SiSn in P-6m2 by r²SCAN => bulk modulus 63 GPa